First-principles data

When Cd2Be3Te5 (I-4m2) is calculated with revTPSS, the m_h* (harmonic average over directions) is 0.281 m_0.